DFT results

Experiment gives unstrained AgInSe2 (phase not stated) a band gap of 1.19 eV (direct, bulk). With DFT (LDA), we obtain for CuAu-ordered silver indium diselenide (+3% biaxial strain in the (110) plane) a computed band gap of 0.00 eV.
With DFT-r2SCAN, we obtain for trigonal CGe2Si2Sn in P3m1 (at 15 GPa) a computed band gap of 0.00 eV.
With GW (G0W0 from PBE), we obtain for trigonal MgCd2O3 (magnesium cadmium oxide) in P-3m1 a computed band gap of 1.52 eV.
Experimentally, ZnGeP2 (I-42d) has a band gap of 2.2 eV. Calculations on chalcopyrite ZGP with DFT-PBE yield a computed band gap of 1.14 eV.
When unstrained GeO2 (rutile, P42/mnm) is measured, the band gap is 4.6 eV. With GW (G0W0 from PBEsol), we obtain for rutile germanium oxide (-0.75% uniaxial strain along [001]) a computed band gap of 3.77 eV.
In the lab, Na (Im-3m) shows a band gap of 0 eV (bcc, a metal, no gap). Calculations on bcc sodium with WC yield a computed band gap of 0.00 eV.
Calculations on tetragonal Ba2MnCdO4 (barium manganese cadmium oxide) in P4/mmm with DFT-PBEsol yield a computed band gap of 0.00 eV.
Calculations on orthorhombic ordered LiTa0.5Nb0.5O3 in Amm2 (+1.5% biaxial strain in the (100) plane, other dimensions held) with HSE06@PBE yield a computed band gap of 5.45 eV.
With DFT (LDA), we obtain for rhombohedral ordered Sn0.5Si0.5C in R3m a computed band gap of 0.95 eV.
Measurements on Y2O3 (Ia-3) find a band gap of 5.6 eV (approximate). Calculations on hexagonal Y2O3 (yttrium(III) oxide) in P6/mmm with GW (G0W0 from PBE) yield a computed band gap of 3.35 eV.
Calculations on tetragonal Ni-Ag-Al compound Ni2Ag3Al3 in P4mm (on the lattice of Ni2Cu3Al3) with WC yield a computed band gap of 0.00 eV.
Calculations on beta-Ge3N4 in P63/m (+0.75% uniaxial strain along [1-100]) with B3LYP yield a computed band gap of 4.00 eV.